Simulation summary

According to RPBE, Ge (Fd-3m) (under a constant hydrostatic pressure of 8 GPa, in tension along [111], other stresses relaxed, stress and strain counted from the hydrostatic state) has a true stress σ at a tensile strain of 15% of 16.5 GPa, a true stress σ at a tensile strain of 17.5% of 17.2 GPa, a true stress σ at a tensile strain of 20% of 17.4 GPa, a true stress σ at a tensile strain of 22.5% of 17.2 GPa and a true stress σ at a tensile strain of 25% of 16.4 GPa.
According to harmonic transition-state theory on optB88-vdW//rev-vdW-DF2, the reaction CoCp2* → Co(cyclo[CCHCHCHCH])(Cp)* + H* on Al/Co-terminated CoAl(110) (remark: the same calculation in rev-vdW-DF2 missed its lab check on barriers) has a log10 of the reverse rate coefficient in s⁻¹ per surface site at 300 °C, for unit coverages of the reacting species of -3.4 and a log10 of the reaction probability per gas-surface collision at 300 °C of 0.0.
According to PBE0-D3(BJ)//ωB97X-D3(BJ), the gas-phase dissociation HfCp2H → HfCp2 + H (remark: not checked against measurements; a ground state's spin is unsure) has a BDE at 0 K of 3.23 eV.
At the r2SCAN+rVV10 level, one H2 molecule in amorphous-phase Si4O5N2 (at one cell's bottleneck, in a ring of 6 Si, 1 N and 5 O atoms, centred 2.11 Å from the nearest atom of the undisturbed glass, closest contact H to O 2.17 Å) (remark: a learned potential made the glass) shows a hop length d over the migration barrier of 4.7 Å, a largest net host-atom displacement for the hop across the barrier of 0.0 Å, a diffusion barrier of that individual hop from its less stable site, with coarser settings of 0.62 eV and a barrier height of that single hop above the lower of its two minima, at coarser numerical settings of 0.62 eV.
According to ωB97M-V//ωB97X-D3(BJ), the gas-phase dissociation MgEtCl⁻ → MgCl + C2H5⁻ (remark: not checked against measurements) has an energy of dissociation at 0 K of 3.17 eV.
At the r2SCAN+rVV10 level, the reaction [C4H10N]H* + Ru(EtCp)2 → [C4H10N]Ru(EtCp)* + EtCpH (Ru(EtCp)2 = bis(ethylcyclopentadienyl)ruthenium) at a full inhibitor layer of butylamine (bound by BuNH2 → C4H11N*; 1.7 per nm²) on a-Si3N4 with an areal density of 4.3 per nm² for NH2 and 4.3 per nm² for NH (1.16 nm² cell) (remark: not checked against measurements; its edge-sharing tetrahedra may be unusually reactive; one patch of a glass that a learned potential made; other bonds change too; the slab has a lower form) shows an E(separated products) − E(separated reactants) of 0.99 eV.
At the B2GP-PLYP-D3(BJ)//ωB97X-D3(BJ) level, W–PF3 bond cleavage in gas-phase W(PF3) (remark: not checked against measurements; includes a large, rough spin-orbit shift; a ground state's spin is unsure) shows a BDE at 0 K of 1.16 eV.
At the RPBE//r2SCAN+rVV10 level, the reaction O(surface) + H2S(g) → S(surface) + H2O(g) on initially bare monoclinic HfO2(-111), after replacing 10.7 O per nm² by S (1.31 nm² cell) (remark: not checked against measurements; a rebuilt layer, which a real surface needn't reach) shows a mean energy of reaction for building up this coverage from zero of 0.59 eV and an average ΔE of reaction over the coverage range from 6.9 per nm² to the present coverage of 1.06 eV.
According to r2SCAN, antipolar orthorhombic (Pbca) Hf0.5Zr0.5O2 with Al on 6.25% of the cation sites, Y on 6.25% of the cation sites and compensating vacancies on 3.12% of the O sites (stress-free, one quasi-random Hf14Zr14Al2Y2O62 cell) (remark: not checked against measurements) has a theoretical band gap (counting any defect levels) of 4.3 eV.
According to PBEsol, a 6-atom Ir cluster on a free monolayer of MoS2, with one top S in 16 missing (lowest form found, unreacted with the surface) (remark: the same calculation in r2SCAN+rVV10 missed its lab check; each separated part has a vacancy of its own; rests on an intact structure that is metastable against reacting with the surface) has a reaction energy for cluster(N) → cluster(N−1) + isolated adatom, all adsorbed of -0.05 eV.
At the r2SCAN+rVV10 level, the etch step (*O)2SiCl2 + HCl(g) → (*O)SiCl3 + *OH (HCl breaking the Si-O back bond; once the site has reacted with 1 HCl) on OH-terminated amorphous SiO2 (4.1 OH nm⁻²) (at the Si that starts bonded to O at 1.60, O at 1.61, Cl at 2.03 and Cl at 2.04 Å, whose 1.61 Å bond breaks, 1.45 nm² cell) (remark: one patch of a glass that a learned potential made; one site of one small amorphous model; the surface is metastable, as it has a lower form) shows a newly formed Si–Cl bond distance in the product state of 2.03 Å and a newly formed O–H bond distance in the product state of 0.97 Å.
At the r2SCAN level, interstitial F in 4H-SiC (P63mc) (4H polytype, charge -1) (remark: such values missed their lab check) shows a mean C 1s BE shift vs. defect-free bulk in the initial-state approximation (3 atoms 2.3 Å from the defect centre, lower-valued of 2 groups at this distance) of -0.81 eV and an average initial-state C 1s core-level shift (CLS, binding-energy scale) from pristine bulk for 3 atoms in the shell 2.3 Å from the defect center, higher in value of the shell's 2 environments of -0.55 eV.